Computed values

Q: What does PBEsol+DMFT at 600 K with a fixed double counting give for Al4GaCo2 (space group Cmcm, #63) (double counting: fixed, kelvin: 600)?
A: The magnetic-ion character at the poorer band edge in DMFT, set to 0 if gapless or if a wide band determines the gap is 0.0 %.